- Nb₂CSb (R-3m, #166), neutral Nb monovacancy (VNb), 28-atom cell: r²SCAN density of states N(E) averaged over approximately EF ± 0.4 eV 0.523 states/eV per atom